With ωB97M-V//r2SCAN+rVV10, we obtain for the reaction MeOH → OMe* + H* (dissociative adsorption) on adsorbate-free AlN(10$\bar{1}$0) (0.93 nm² surface cell) (remark: not checked against measurements) an adsorption energy before reaction (negative if bound) of -1.62 eV and an energy of the product relative to the separated reactants of -3.11 eV.

Calculations on Ag$_3$Sn (Pmmn, orthorhombic) (D0a, b < c < a, (010)[100] shear, other stress components relaxed) with GGA-PBEsol (remark: not checked against measurements) yield a γ$_{eng}$ at τ$_{peak}$ of 12 %.

Calculations on Ir growth on Ir(100) by thermal ALD with alternating Ir(EtCp)(chd) and H$_2$O pulses (doses: 10 Pa for 2 s then 100 Pa for 10 s, with 5 s purges, chd: 1,3-cyclohexadiene) with a mean-field microkinetic model on r2SCAN+rVV10//rev-vdW-DF2 (worse than guessing on published processes) (remark: this model missed its lab check; the model has no sink for the precursor's carbon, so any that stays limits growth; no growth of Ir, with solid C favoured; that may be false, as this functional puts deposition too far uphill; the cycles swing, perhaps falsely, and their mean is taken) yield a net Ir deposition per ALD cycle at 300 °C of 0.063 atoms/nm².

Calculations on the band of the rock of CH2 bonded to C and N (mixed with the rock of CH2 bonded to two C; bend of OH bonded to Si; the higher in wavenumber of 2 such; one mode per cell) at the reacting site after the step O-H* + SiMe3(NC4H8) → O-SiMe2(NC4H8)* + CH4 on amorphous SiO$_2$ surface with 4.1 OH groups per nm² (cell area 1.5 nm²) with rev-vdW-DF2 (remark: such values missed their lab check in r2SCAN+rVV10; one small patch, and a learned potential made the glass; the product may have lower forms) yield a harmonic frequency ω of 1143 1/cm.

Calculations on a surface O atom (bonded to 3 Al; accepting an H bond from O; 2.4 Å below the adsorbate-free surface's top heavy atom) beside intact adsorbed MeOH on hydroxylated α-Al2O3(0001), with 5.1 terminal OH and 5.1 bridging OH per nm² (coverage 0.73 per nm²) with r2SCAN on r2SCAN+rVV10 geometries (remark: a bond of the surface opens) yield a ground-state partial charge on O from Bader analysis of -1.63 e and a final-state partial charge on O from Bader analysis, including the charge of the core hole of -0.94 e.

Calculations on O_i near the a-SiO$_2$/1L-MoS$_2$ interface (7.8 Å deep in a-SiO$_2$ from interface 2, 1 O + 1 Si bonded in charge state 0, 2 Si bonded in charge state -2) with TASK (remark: one site in one model; a metastable level in HSE06; the same calculation in HSE06 missed its lab check) yield a trap level E$_t$(0/-1) measured from E$_V$ of the MoS$_2$ monolayer of 1.24 eV and a trap level E$_t$(-1/-2) measured from E$_V$ of the MoS$_2$ monolayer of 0.37 eV.

Calculations on a divacancy (V2) in alpha-Ge (total magnetic moment 2 μB for q = -2 and 1 μB for q = -3) with DD-r2SCAN + one-dimensional multiphonon theory with HSE06 coupling (remark: the spin is unsure; a lower electronic state was found; less sure for a partly filled level; from an extrapolated curve; other routes probably dominate; such values missed their lab check badly, and real capture can be far faster) yield a direct multiphonon electron capture cross-section at 300 K, charge state -2 of 1.6e-19 cm².

Calculations on titanium at the germanium position in alpha-quartz GeO$_2$ (charge +1, spin 1/2, about C1 symmetry, nucleus: Ge with 4 O at 1.73 to 1.75 Å, 3.64 Å from the atom with the most spin) with HSE (remark: a lower, rearranged state exists; the isotropic part lacks core polarization) yield a ⁷³Ge hyperfine principal value A$_1$ (ordered by increasing magnitude) of 0.95 MHz, a ⁷³Ge A-tensor principal component (second largest in magnitude) of 1.10 MHz and a largest-magnitude principal value of the ⁷³Ge hyperfine tensor of 1.13 MHz.

Calculations on a recoiling O atom in HfO2 (monoclinic baddeleyite structure, axes a < b < c, β = 99°, bonded to 3 Hf, 192-atom cell at 0 K, kicked about 3° off [-100], 59° from pointing at a bonded neighbour, on a line that passes 1.0 Å from the Hf atom 3.4 Å ahead, one trajectory after a recoil of 42.8 eV) with r2SCAN molecular dynamics (remark: the pseudopotentials are a few % off in the closest collision) yield a displacement of the primary knock-on atom from its lattice site at 311.99 fs of 1.61 angstrom and a displacement of the primary knock-on atom from its lattice site at 469.48 fs of 2.36 angstrom.

Calculations on gaseous V(NMe2)2 (name: bis(dimethylamido)vanadium) with binary-encounter-Bethe (BEB) theory on G0W0 levels//ωB97X-D3(BJ) (remark: not checked against measurements) yield a 50 eV total electron ionisation (EI) cross-section of 21.6 Å², a 70 eV total electron ionisation (EI) cross-section of 22.8 Å², a 100 eV total electron ionisation (EI) cross-section of 22.2 Å², a 200 eV total electron ionisation (EI) cross-section of 17.7 Å², a 500 eV total electron ionisation (EI) cross-section of 10.5 Å² and a 1000 eV total electron ionisation (EI) cross-section of 6.40 Å².

With ωB97X-D3(BJ), we obtain for the transition state of the gas-phase protolysis WH3F3 + H2 → WH4F2 + HF (singlet path) a length of the developing hydrogen–fluorine bond of 1.09 angstrom and a forming-bond H-F Mayer BO of 0.54.

With binary-encounter-Bethe (BEB) theory on G0W0 levels//ωB97X-D3(BJ), we obtain for gaseous HfF2(OH) (name: difluoro(hydroxo)hafnium) (remark: not checked against measurements) a Maxwellian electron-impact ionization rate coefficient at T$_e$ = 2 eV of 4e-16 m³/s, a Maxwellian electron-impact ionization rate coefficient at T$_e$ = 3 eV of 2.3e-15 m³/s, a Maxwellian electron-impact ionization rate coefficient at T$_e$ = 5 eV of 1.2e-14 m³/s and a Maxwellian electron-impact ionization rate coefficient at T$_e$ = 10 eV of 5.6e-14 m³/s.

With RPBE//rev-vdW-DF2, we obtain for SiH$_2$I adsorbate on the Si-terminated (011) surface of IrSi (axis setting b < a < c) precovered with 5.1 F atoms per nm² (surface cell area 1.57 nm²) (remark: the same calculation in rev-vdW-DF2 missed its lab check on clean surfaces; a bond is so stretched that an adsorbate may be little more than its pieces; an adsorbed state may be short-lived) a ΔE$_f$ (vs. SiH$_4$(g), HI(g), H$_2$(g)) of -1.57 eV.

Calculations on SiH$_3$Cl(ads) → SiH$_2$Cl(ads) + H(ads) on Si-terminated NbSi$_2$(10$\bar{1}$2), CH$_3$-precovered at 7.8 nm⁻² (surface cell area 1.53 nm²) with rev-vdW-DF2 (remark: this method missed its lab check on clean surfaces' barriers; the surface itself rearranges; the layer rearranges into a higher form than its reference, and a lower one may exist; may include a further rebuilding of the surface) yield an E$_{TS}$ − E$_{IS}$, with the adsorbed reactant as initial state of 0.05 eV, an activation energy of the reverse reaction from the separately adsorbed products of 0.56 eV and an E$_{TS}$(covered) − E$_{TS}$(clean), both relative to the gas phase of 0.70 eV.

Calculations on MoI$_4$* → MoI$_3$* + I* on Mo(110) precovered with 10.7 Si/nm² (surface cell area 1.12 nm²) with rev-vdW-DF2 (remark: this method missed its lab check on clean surfaces' barriers) yield a transition-state energy referenced to the vapour-phase reactant of -3.07 eV.

Calculations on an added Al atom (bonded to 6 O at 1.89 to 2.11 Å; 2.1 Å into the amorphous Al2O3 from the electrode's outer plane) at Al on N's site (2.1 Å into the amorphous Al2O3 from the electrode's outer plane) in a stack of TiN(001)/amorphous Al$_2$O$_3$/TiN(001) with an excess of 5.2 O atoms nm⁻² with LAK ΔSCF on r2SCAN geometries (remark: atoms' shifts narrowly missed their lab check; one small model of the interface; the stack has a lower, rebuilt form; includes a wider rearrangement of the stack; atoms move off their sites; the shift's zero is unsure by a few tenths of an eV; the frozen core made Al's shifts 12% off in test molecules) yield an Al 2p binding energy minus its average over sites 3 to 5.5 Å from the metal in amorphous Al$_2$O$_3$ without the defect of 1.24 eV.

With TASK on r2SCAN+rVV10 geometries, we obtain for R3m γ-InSe with 2% As_Se (As concentration 3.4×10²⁰ cm⁻³) (bulk layered, fixed cell of the undoped crystal (r2SCAN+rVV10), periodic neutral dopants, lower-half site (along z) with 3 In nearest neighbors, 3m site, SOC excluded) (remark: the same calculation in HSE06 missed its lab check; another form is close in energy, and other methods may prefer it) a c-axis optical mass m*$_{opt}$ (undoped host, rigid bands, same hole concentration) of 0.238 m_e and an optical (conductivity) effective mass of holes normal to the c axis (undoped host, RBA, same carrier density) of 1.33 m_e.

Calculations on an extra Hf atom in amorphous TaC (relaxed from the largest voids, mean over sites) with PBEsol on r2SCAN geometries (remark: the same calculation in r2SCAN missed its lab check; a learned potential made the glass; the glass settled further at some sites; single hops understate the barrier to diffusion) yield a lowest single-hop migration barrier of 2.07 eV and a solution energy at the easiest hop's saddle against bulk Hf of -0.28 eV.

Calculations on the third intermediate in the aqueous cleavage of the Si-N bond of SiF3-N(SiH3)2 (a cluster model of silicon nitride) by H2O2 (keeping its O-O bond) (3 further explicit waters, etchant at 1 mol/L, associative path; at this point: adduct) with B3LYP-D4/C-PCM yield a r(Si–N_leaving) of 1.992 angstrom, a new Si–O bond length of 1.638 angstrom and an angle θ between the newly formed bond and the bond to the leaving group (LG) of 88 °.

Calculations on RhH(CO)$_4$(ads) on O-precovered Rh(111) with an O areal density of 10.2 × 10^14 cm⁻² (surface cell area 1.57 nm²) with rev-vdW-DF2 (remark: this method missed its lab check on clean surfaces; it may split as it lands) yield an energy of adsorption (negative = exothermic) of -1.59 eV.

Calculations on Sr-doped antipolar orthorhombic Pbca Hf$_{0.75}$Zr$_{0.25}$O$_2$ with 6.25% Sr on the cation sites and 3.12% charge-compensating O vacancies on the O sites (unstressed, disorder represented by a single Hf$_{23}$Zr$_7$Sr$_2$O$_{62}$ quasirandom cell) with GGA-PBEsol (remark: not checked against measurements) yield a smallest pseudocubic lattice constant of 5.002 angstrom, a pseudocubic lattice parameter b$_{pc}$, with a$_{pc}$ ≤ b$_{pc}$ ≤ c$_{pc}$ of 5.101 angstrom and a longest edge of the pseudocubic cell of 5.254 angstrom.

With r2SCAN-D4//ωB97X-D3(BJ), we obtain for the reactant complex of the gas-phase ligand exchange WH2(O)F2 + BH3 → WH3(O)F + BH2F (singlet) (remark: not checked against measurements) a 298 K enthalpy referenced to the isolated reactants of -112.5 kJ mol⁻¹.

Calculations on a 6-atom Nb cluster on TiN(111), with a full layer of O in the places of the next N (lowest heaped or upright form) with r2SCAN+rVV10 (remark: an idealized termination) yield a r$_{min}$(Nb-Nb) within the cluster of 2.23 angstrom, a nearest-neighbour distance to surface O of 2.05 angstrom, a sum of the Bader charges of the cluster atoms of 3.55 e, a total Hirshfeld spin moment of the cluster of 0.0 μ_B and a cluster adhesion energy referenced to the unrelaxed gas-phase cluster in its supported shape (positive means bound) of 9.62 eV.

With transition-state theory on RPBE, we obtain for a lone W adatom at a square-microfaceted A step on Zn(0001) (remark: the same calculation in r2SCAN+rVV10 missed its lab check on barriers; the adatom is metastable, as it's lower once it enters or rearranges the surface; the adatom is partly embedded, or the surface buckles under it; probably depends on the cell's size; the prefactor is assumed, and may be tenfold off) a periphery-diffusion hopping rate per path along the foot of the step at 25 °C of 1.5e-07 s⁻¹, a periphery-diffusion hopping rate per path along the foot of the step at 100 °C of 0.0016 s⁻¹, a periphery-diffusion hopping rate per path along the foot of the step at 250 °C of 71 s⁻¹ and a periphery-diffusion hopping rate per path along the foot of the step at 400 °C of 28000 s⁻¹.